| Crystal | Space group | System | Theory | Result |
|---|---|---|---|---|
| Bi4AsO4I | C2/m | -1.5% [001] uniaxial strain | SevenNet-0 (machine-learned potential) | strain energy 0.920 meV atom⁻¹; longitudinal stress in uniaxial tension (+) or compression (−) -0.941 GPa |
| tungsten molybdenum oxide WMoO6 | Imma | +1.8% [010]/[001] shear strain | DFT-PBEsol | strain energy 0.764 meV atom⁻¹; tangential stress 0.963 GPa |
| SiGe7 | Pmm2 | +0.5% biaxial strain in the (001) plane | MACE-MPA-0 (machine-learned potential) | strain energy 0.594 meV atom⁻¹; average in-plane normal stress (+ tensile, − compressive) 0.814 GPa |
| ZnTe | F-43m | +2.4% biaxial strain in the (001) plane, other dimensions held | DFT-r2SCAN | strain energy 10.75 meV atom⁻¹; average in-plane normal stress (+ tensile, − compressive) 2.377 GPa |
| Co-Pd compound Co4Pd | Cmcm | +1.5% [100] uniaxial strain | SevenNet-l3i5 (machine-learned potential) | strain energy 0.726 meV atom⁻¹; longitudinal stress in uniaxial tension (+) or compression (−) 1.168 GPa |
| ilmenite-type MnSnO3 | R-3 | +1.5% biaxial strain in the (0001) plane | PET-OMat-S (machine-learned potential) | strain energy 5.021 meV atom⁻¹; average in-plane normal stress (+ tensile, − compressive) 4.215 GPa |
| scandium ruthenium germanide ScRuGe | P-62m | biaxial ε_∥ = -3.6%, (0001) plane | DFT-PBE | strain energy 32.36 meV atom⁻¹; average in-plane normal stress (+ tensile, − compressive) -8.342 GPa |
| strontium calcium titanium oxide SrCaTi2O6 | I-42m | -0.5% [110] uniaxial strain | CHGNet 0.3.0 (machine-learned potential) | strain energy -0.182 meV atom⁻¹; longitudinal stress in uniaxial tension (+) or compression (−) -0.500 GPa |
| Co3Ni2Si10 | Immm | +3.6% shear strain between [001] and [100] | PET-OMat-S (machine-learned potential) | strain energy 2.007 meV atom⁻¹; tangential stress 1.409 GPa |
| willemite-II Si3N4 | I-43d | -1.5% biaxial strain in the (111) plane, other dimensions held | SCAN | strain energy 10.28 meV atom⁻¹; average in-plane normal stress (+ tensile, − compressive) -11.22 GPa |
| anti-NiAs-type niobium nitride | - | under uniaxial strain of +1.6% in the [1-100] direction, other dimensions fixed | MACE-MPA-0 (machine-learned potential) | strain energy 4.996 meV atom⁻¹; longitudinal stress in uniaxial tension (+) or compression (−) 8.938 GPa |
| Li-Ag compound LiAg7 | Fm-3m | under uniaxial strain of +1.6% in the [110] direction, other dimensions fixed | GFN1-xTB (tight binding) | strain energy 1.770 meV atom⁻¹; longitudinal stress in uniaxial tension (+) or compression (−) 1.838 GPa |
| Co-Pt-Pd-Ni compound CoPtPdNi | Cmmm | +1.5% [001] uniaxial strain | EAM (force field) | strain energy 1.381 meV atom⁻¹; longitudinal stress in uniaxial tension (+) or compression (−) 2.238 GPa |
| TaTi3Si2Ge2 | Pmmm | +3% [010] uniaxial strain | MACE-MPA-0 (machine-learned potential) | strain energy 6.143 meV atom⁻¹; longitudinal stress in uniaxial tension (+) or compression (−) 4.348 GPa |
| lutetium gallium scandium oxide Lu2GaScO6 | P-6m2 | +3% [1-100] uniaxial strain | PET-MAD-S 1.6 (machine-learned potential) | strain energy 6.267 meV atom⁻¹; longitudinal stress in uniaxial tension (+) or compression (−) 5.374 GPa |
| InGaAl2P4 | P-42m | -2.4% uniaxial strain along [001] | PET-OMAD-S (machine-learned potential) | strain energy 2.449 meV atom⁻¹; longitudinal stress in uniaxial tension (+) or compression (−) -1.521 GPa |